First-principles data

With DFT-r2SCAN, we obtain for the (10-11) surface of GdZnTl (space group P63/mmc) (ending in half a plane of Gd over Zn) an electron work function of 3.28 eV.